Computed values

crystal, case, theory, remark, X-ray absorption onset E_onset at the O K edge (0.25 Mb criterion) [eV], intensity-weighted mean energy of the O K-edge absorption (528–548 eV) [eV], "X-ray absorption peak energy Ep (O K edge, 1st of 2 peaks) [eV]", O K-edge absorption peak energy (2nd of 2 peaks) [eV]
amorphous InGaZnO4, "O atom (of a hydroxyl; neighbours Ga at 2.11 Å (which has 5 O), Zn at 2.11 Å (6 O), In at 2.19 Å (5 O); H at 0.969 Å; 0.97 Å from the defect) at interstitial H (charge +1; as a hydroxyl; nearest metals Ga at 2.6 Å, In at 2.6 Å, Zn at 2.6 Å, Zn at 2.9 Å and Ga at 3.2 Å), 1 eV broadening, energy scale calibrated to ZnO's measured peak", r2SCAN with half a core hole, such values missed their lab check; a learned potential made the glass; includes a lasting rearrangement of the glass, 533.94, 540.25, 536.8, 541.7